Computed values

With r²SCAN+SOC, we obtain for the (100) face of orthorhombic F3 Li2 Rb1 (Immm) (5.8 Å thick film) a valence band maximum below the vacuum level of 7.1 eV. Calculations on the (100) surface of Na2CdSiSe4 (I-42m) (11.2 Å film) with HSE yield a valence band maximum below the vacuum level of 6.5 eV. With r²SCAN, we obtain for the (100) face of orthorhombic Br2 Cl1 Tl3 (Immm) (11.5 Å thick film) a valence band maximum below the vacuum level of 5.5 eV. With TASK, we obtain for the (101) surface of Rb2TeBr6 (I4/m) (12.4 Å film) a valence band maximum below the vacuum level of 6.3 eV. Calculations on the (010) face of monoclinic Ca1 Cu1 La1 Te3 (P2$_1$/m) (8.6 Å thick film) with r²SCAN+rVV10 yield a valence band maximum below the vacuum level of 4.7 eV. Calculations on the (010) face of monoclinic Co1 La1 N3 (C2/m) (8.0 Å thick film) with GGA-PBEsol yield a valence band maximum below the vacuum level of 2.7 eV. With GGA-PBEsol, we obtain for the (010) face of β-YF3-type GdF$_3$ (7.0 Å thick film) a valence band maximum below the vacuum level of 8.8 eV. Calculations on a freestanding sheet of orthorhombic Au1 In1 Te2 (Pccm) (N = 4 layers) with r²SCAN+D3(BJ) yield a valence band maximum below the vacuum level of 5.4 eV. Calculations on the (001) face of orthorhombic Cs1 I3 Yb1 (Pnma) (4.2 Å thick film) with HSE (remark: 4f levels left out) yield a valence band maximum below the vacuum level of 6.4 eV. Calculations on the (11$\bar{2}$0) face of rhombohedral ordered Sn$_{0.4}$Ge$_{0.6}$Se$_{0.2}$Te$_{0.8}$ (R3m) (8.5 Å thick film) with r²SCAN yield a valence band maximum below the vacuum level of 4.8 eV. Calculations on a freestanding sheet of monoclinic Bi1 Sb1 Se1 Te2 (Cm) (1 ML) with HSE06+D3(BJ) yield a valence band maximum below the vacuum level of 5.4 eV. With r²SCAN, we obtain for the (010) surface of MgMnF4 (C2/c) (10.8 Å film) a valence band maximum below the vacuum level of 6.2 eV. With HSE, we obtain for the (010) face of triclinic Ba1 Sn2 Te3 (P$\bar{1}$) (20.9 Å thick film) a valence band maximum below the vacuum level of 5.5 eV. Calculations on a freestanding sheet of orthorhombic As1 Cu1 Se2 (Pnma) (1 ML) with TASK yield a valence band maximum below the vacuum level of 4.4 eV. With HSE, we obtain for the (001) surface of Sr3SeTe2 (Immm) (6.9 Å film) a valence band maximum below the vacuum level of 4.4 eV. With r²SCAN, we obtain for the (010) face of monoclinic ordered Mg$_{0.5}$Hg$_{0.5}$S (Cm) (4.1 Å thick film) a valence band maximum below the vacuum level of 6.4 eV. With GGA-PBEsol, we obtain for the (110) face of monoclinic Hf1 O3 Pb1 (C2/m) (7.5 Å thick film) a valence band maximum below the vacuum level of 5.2 eV. With LDA, we obtain for a thin (10$\bar{1}$0)-oriented layer of Cd1 Se1 (approximately 11 Å thick) a valence band maximum below the vacuum level of 5.8 eV. Calculations on the (010) face of orthorhombic Cl4 Cs1 Cu2 Tl1 (I222) (4.0 Å thick film) with HISS yield a valence band maximum below the vacuum level of 7.2 eV. With HISS, we obtain for the (010) face of monoclinic Sc2 Se3 (P2$_1$/m) (13.3 Å thick film) a valence band maximum below the vacuum level of 6.5 eV. Calculations on a sheet of Ga2SnI6 (R3) (4 layers) with r²SCAN+D3(BJ) yield a valence band maximum below the vacuum level of 5.8 eV. With GGA-PBEsol, we obtain for the (100) face of orthorhombic Al1 Ga2 N3 (Cmc2$_1$) (14.2 Å thick film) a valence band maximum below the vacuum level of 6.0 eV. Calculations on the (100) face of tetragonal Pb1 Se5 Sr4 (I4/m) (14.7 Å thick film) with GGA-PBEsol yield a valence band maximum below the vacuum level of 4.3 eV. Calculations on the (010) face of monoclinic La1 Ni1 S3 Sc1 (P2$_1$/m) (3.7 Å thick film) with r²SCAN+rVV10 yield a valence band maximum below the vacuum level of 4.2 eV. With LDA, we obtain for the (11$\bar{2}$0) face of rhombohedral ordered Cd$_{0.6}$Hg$_{0.4}$S$_{0.2}$Te$_{0.8}$ (R3m) (4.5 Å thick film) a valence band maximum below the vacuum level of 5.5 eV. Calculations on the (100) face of orthorhombic ordered CdSe$_{0.5}$Te$_{0.5}$ (Pmn2$_1$) (4.5 Å thick film) with r²SCAN yield a valence band maximum below the vacuum level of 5.8 eV. With r²SCAN, we obtain for the (110) surface of MgC2 (P42/mnm) (5.5 Å film) a valence band maximum below the vacuum level of 6.6 eV. With r²SCAN-L, we obtain for a freestanding sheet of monoclinic ordered GaTe$_{0.375}$Se$_{0.625}$ (Cm) (1 ML) (remark: doubtful) a valence band maximum below the vacuum level of 5.7 eV. Calculations on the (010) face of orthorhombic As1 Bi1 Ca2 Cd1 (Cmc2$_1$) (8.1 Å thick film) with HISS yield a valence band maximum below the vacuum level of 3.4 eV. With r²SCAN, we obtain for the (11-20) surface of Mg2Cd3SeTe4 (R3m) (9.0 Å film) a valence band maximum below the vacuum level of 5.8 eV. With r²SCAN, we obtain for the (100) face of orthorhombic Cu2 Ge1 Se2 Te1 (Imm2) (8.1 Å thick film) a valence band maximum below the vacuum level of 5.0 eV. Calculations on the (010) face of monoclinic Ca1 Rb2 Se4 Sn2 (C2/m) (4.2 Å thick film) with BEEF-vdW yield a valence band maximum below the vacuum level of 4.8 eV.